Computed values

crystal & space group & case & method & result \\
\hline
ordered Hf0.5Ti0.5Si2 & Amm2 & +2% axial strain along [001] at fixed cross-section & DFT-PBEsol & average nearest-neighbour interatomic distance 2.525 Å; minimum distance from Ti to its nearest neighbors 2.600 Å; largest Ti–ligand distance in the first coordination shell 2.800 Å \\
NbW4 & C2/m & - & PET-OMat-S (machine-learned potential) & bulk modulus 269 GPa \\
cubic RbZnF3 & - & under biaxial strain of -1% in the (110) plane & DFT-PBEsol & electron effective mass 0.42 mₑ \\
NbMoO4 & C2/m & under biaxial strain of -1.2% in the (010) plane & DFT (LDA) & density of states N(E) averaged over approximately EF ± 0.4 eV 0.273 states/eV per atom \\